Simulation summary

Cr3Nb2Si (P63/mmc, no. 194) by SCAN+rVV10 → DOS within ~0.4 eV of EF 0.527 states/eV per atom
SrLaAu3 (Cmcm) by DFT-PBEsol (remark: without LO-TO splitting) → top zone-centre optical mode 140 cm⁻¹
Rb2YScS4 (P-3m1), (11-20) surface, 3.9 Å film by DFT-r2SCAN → electron affinity (EA) 2.14 eV
Co3PtSn2U4 (Amm2, no. 38) by rVV10 (remark: doubtful: the cell and its end members may not have kept one structure) → energy of mixing ΔE_mix (reference states: U2Co2Sn and U2Pt2Sn, both in space group P4/mbm) 16.29 meV per atom
GaRh3 (Pm-3m, no. 221) by DFT-PBEsol → formation enthalpy -0.26 eV/atom
gamma′-Ni3Al (Pm-3m) by MACE-MPA-0 (machine-learned potential) → volume per atom 11.3 Å^3/atom
Ge4Ni4Sc3 (Immm, no. 71), neutral Sc vacancy (V_Sc) (6-fold site), 33-atom simulation cell, with respect to the elemental phases by DFT-r2SCAN → E_form 3.36 eV
Ti2Rh (Cmcm), (001) surface, 10.9 Å film by DFT-HSE06 → DOS within ~0.2 eV of EF 0.712 states/eV per atom
CaGePd2Si (P4/nmm, no. 129), neutral Si vacancy (V_Si), 40-atom simulation cell, with respect to the elemental phases by DFT-PBEsol → E_form 2.14 eV
Ge2TaTi2Zr (P4mm, no. 99) by DFT-PBEsol → volume per atom 16.7 Å^3/atom
Bi3InTe4 (I4/mmm, no. 139), neutral Te vacancy (V_Te) (next to 4 Bi and 2 In), 40-atom simulation cell, with respect to the elemental phases by DFT-HSE06 (remark: doubtful: it includes the strain energy of another functional's geometry) → E_form 0.00 eV
Sc4Se3Te3 (C2, no. 5) by SevenNet-l3i5+D3(BJ) (machine-learned potential) → bulk modulus K 59 GPa